Simulation summary

| formula | symmetry | case | measured | theory | result |
|---|---|---|---|---|---|
| Pd3Tl2Se2 | R-3m | (0001) surface, slab: large | - | r²SCAN | r²SCAN ΔE_ads(N) 2.37 eV; r²SCAN ΔE_ads(O) 2.00 eV; r2SCAN-calculated ΔΔE_ads(N − O) 0.38 eV |
| La5RuTe4 | I4/m | - | - | r2SCAN+rVV10 | heat of formation -1.5 eV atom⁻¹ |
| copper zinc gallium selenide (CuZnGaSe₃) | I4̄2d | - | - | r²SCAN | heat of formation -0.7 eV atom⁻¹ |
| TiRh₂Sn₂ intermetallic | Pmmn | neutral vacant Sn site | - | r²SCAN | ΔM_tot per vacancy -0.37 Bohr magnetons |
| Cu₁₆Mg₇PdGe₈Te₃₂ | I4̄2m | - | - | HSE | theoretical E_gap 0.0 eV |
| Bi₂Ge₂Se₅ | P3̄m1 | - | - | r²SCAN | clamped-ion permittivity ε_∞ computed with the r2SCAN functional 21.89 |
| PdSbSe | P213 | - | - | r²SCAN | modulus of rigidity 36 GPa; Young's modulus E 95 GPa |
| chalcopyrite lithium indium ditelluride(110) surface | I4̄2d | - | - | the study of adsorption in HSE06+D4 (starting from r2SCAN+rVV10's structures) | HSE06-D4 adsorption energy of CO -0.37 eV |
| Zn₃Al₂SeS₅ | R3 | - | - | the study of doping limits (r2SCAN, against HSE06's band edges) | n-type doping limit (E_CBM − E_F) 1.02 eV; E_pin(p-type) − E_VBM 0.78 eV |
| zinc-blende mercuric telluride(100) surface | - | - | HgTe (F-43m): ionisation energy = 5.5 eV (photoelectric threshold) | r²SCAN | ionization potential (IP) 5.1 eV |
| In₄Se₅S | C2/m | - | - | r2SCAN+rVV10 | magnetic moment per atom 0.0 Bohr magnetons per atom |
| Li₂Ca intermetallic | Fd3̄m | - | - | r²SCAN | mass per unit volume 1.05 g/cm^3; decomposition energy ΔE_d (compound minus competing phases) -18 meV per atom; cohesive energy 1.77 eV atom⁻¹; DOS at the Fermi level 0.72 per eV per atom |